r2SCAN gives W3MoO12 (I4mm) (+2% biaxial strain in the (110) plane, other dimensions held) a theoretical Eg^dir of 0.648 eV.